When ZnBe3Te4 (zinc beryllium telluride) (space group P-43m, no. 215) is calculated with HSE06, the calculated least direct gap is 2.64 eV, the calculated band gap with spin-orbit coupling is 2.33 eV, the density is 5.22 g/cm³ and the energy above competing phases is 23 meV/atom. When CsNaIn2Te4 (cesium sodium indium telluride) (space group P4/mcc, no. 124) is calculated with r2SCAN+rVV10, the energy of formation is -0.8 eV/atom. We ran r2SCAN on intermetallic Sc3Pt8In19 (space group P63/mmc, no. 194) and found that its density is 9.97 g/cm³, its energy above competing phases is 65 meV/atom, its cohesive energy is 4.00 eV/atom and its states at Fermi level is 0.41 per eV per atom. We ran r2SCAN on Mg5Zn(NO3)(OH)7F4 (space group P21, no. 4) and found that its energy of formation is -2.0 eV/atom. When the magnesium germanium nitride (1 1 2) surface (space group P-4m2, no. 115) is calculated with r2SCAN+rVV10, the surface energy is 1.9 J/m2. When lutetium tritelluride (space group Cmcm, no. 63) is calculated with r2SCAN+rVV10, the net moment is 0.0 μB/atom. When Y6ScS8 (yttrium scandium sulfide) (space group Fm-3m, no. 225) is calculated with r2SCAN with the coupling to phonons, the Sommerfeld coefficient γ in r2SCAN, with any correction for spin-orbit coupling is 16.46 mJ/(mol K²). When LiPt3O6 (lithium platinum oxide) (space group Cmmm, no. 65) is calculated with r2SCAN, the energy of formation is -0.9 eV/atom. We ran Boltzmann equation in r2SCAN on SrPtO3 (space group Cmcm) (temperature: 300) and found that its mean lattice thermal conductivity in r2SCAN at 300 K is 28.6 W/(m K), its lattice thermal conductivity in its worst direction at 300 K by the Boltzmann equation in r2SCAN is 13.44 W/(m K), its ratio of the best direction's lattice thermal conductivity to the worst's at 300 K by the Boltzmann equation in r2SCAN is 3.70, its mean width of the phonons, as a share of their frequency, at 300 K by the Boltzmann equation in r2SCAN is 0.64 % and its share of the lattice thermal conductivity that is tunnelling between modes at 300 K by the Boltzmann equation in r2SCAN is 0.52 %. When Sc2Ge2O7 (space group Fd-3m) is calculated with the Bethe-Salpeter equation (on r2SCAN's bands), the binding energy of the lowest singlet exciton by the Bethe-Salpeter equation is 0.898 eV, the height of the lowest singlet exciton above the lowest triplet is 21.8 meV, the best-polarised oscillator strength of the first bright exciton is 0.5 per nm³, the total oscillator strength of the first bright exciton is 0.49 per nm³, the separation of the lowest singlet from the first that isn't dark is 161 meV and the height of the first bright exciton above the lowest singlet is 161 meV. We ran Boltzmann equation in the hybrid HSE06 on AcAlO3 (actinium aluminum oxide) (space group Pm-3m, no. 221) (temperature: 300) and found that its mean lattice thermal conductivity in HSE06 at 300 K is 15.1 W/(m K), its lattice thermal conductivity in its worst direction at 300 K by the Boltzmann equation in HSE06 is 15.09 W/(m K), its ratio of the best direction's lattice thermal conductivity to the worst's at 300 K by the Boltzmann equation in HSE06 is 1.00, its mean width of the phonons, as a share of their frequency, at 300 K by the Boltzmann equation in HSE06 is 1.57 % and its share of the lattice thermal conductivity that is tunnelling between modes at 300 K by the Boltzmann equation in HSE06 is 2.84 %. When argutite (germanium dioxide) is calculated with r2SCAN, the electron-phonon coupling λ with 0.1 electrons per atom in r2SCAN is 1.69, the logarithmic mean energy of the phonons that couple with 0.1 electrons per atom in r2SCAN is 29.4 meV, the superconducting temperature by anisotropic theory with 0.1 electrons per atom in r2SCAN is 51.1 K and the superconducting temperature with 0.1 electrons per atom in r2SCAN is 48.8 K.